Computed values

Task: estimate the scalar-relativistic CCSD(T) result for the magnesium–aluminum neutral-atom pair in isolation (lowest electronic state found, relative to the separate atoms) (remark: not checked against measurements).
Answer: E_int at R = 0.1 Å 11600.7 eV, E_int at R = 0.125 Å 8148.7 eV, E_int at R = 0.15 Å 6022.7 eV, E_int at R = 0.2 Å 3582.5 eV, E_int at R = 0.25 Å 2265.1 eV and E_int at R = 0.3 Å 1500.9 eV

Task: estimate the scalar-relativistic PBE0 result for the palladium–cesium neutral-atom pair in isolation (lowest electronic state found, relative to the separate atoms) (remark: not checked against measurements).
Answer: E_int at R = 1.4 Å 44.17 eV, E_int at R = 1.5 Å 27.73 eV, E_int at R = 1.6 Å 17.04 eV, E_int at R = 1.8 Å 5.576 eV, E_int at R = 2 Å 0.902 eV and E_int at R = 2.2 Å -0.837 eV

Q: What does scalar-relativistic MP2 give for the titanium–gold neutral-atom pair in isolation (lowest electronic state found, relative to the separate atoms) (remark: not checked against measurements)?
A: The E_int at R = 1 Å is 155.6 eV, the E_int at R = 1.1 Å is 97.28 eV, the E_int at R = 1.2 Å is 61.08 eV, the E_int at R = 1.3 Å is 38.41 eV, the E_int at R = 1.4 Å is 23.87 eV and the E_int at R = 1.5 Å is 14.58 eV.

Q: What does scalar-relativistic Hartree-Fock give for the boron–aluminum neutral-atom pair in isolation (lowest electronic state found, relative to the separate atoms) (remark: not checked against measurements)?
A: The E_int at R = 0.7 Å is 77.32 eV, the E_int at R = 0.8 Å is 51.53 eV, the E_int at R = 0.9 Å is 35.93 eV, the E_int at R = 1 Å is 25.55 eV, the E_int at R = 1.1 Å is 18.07 eV and the E_int at R = 1.2 Å is 12.50 eV.

Q: What does scalar-relativistic ωB97M-V give for the rubidium–molybdenum neutral-atom pair in isolation (lowest electronic state found, relative to the separate atoms) (remark: not checked against measurements; the basis may hold a barely bound electron too tightly)?
A: The E_int at R = 0.35 Å is 6435.3 eV.

Task: estimate the scalar-relativistic Hartree-Fock result for the fluorine–silicon neutral-atom pair in isolation (lowest electronic state found, relative to the separate atoms) (remark: not checked against measurements).
Answer: E_int at R = 1.4 Å -3.484 eV

Q: What does scalar-relativistic Hartree-Fock give for the magnesium–cesium neutral-atom pair in isolation (lowest electronic state found, relative to the separate atoms) (remark: not checked against measurements)?
A: The E_int at R = 1.1 Å is 91.03 eV, the E_int at R = 1.2 Å is 66.62 eV, the E_int at R = 1.3 Å is 49.52 eV, the E_int at R = 1.4 Å is 36.97 eV, the E_int at R = 1.5 Å is 27.62 eV and the E_int at R = 1.6 Å is 20.70 eV.

Q: What does scalar-relativistic ωB97M-V give for the tin–tellurium neutral-atom pair in isolation (lowest electronic state found, relative to the separate atoms) (remark: not checked against measurements)?
A: The E_int at R = 0.8 Å is 746.9 eV, the E_int at R = 0.9 Å is 476.8 eV, the E_int at R = 1 Å is 301.9 eV, the E_int at R = 1.1 Å is 192.4 eV, the E_int at R = 1.2 Å is 124.2 eV and the E_int at R = 1.3 Å is 81.19 eV.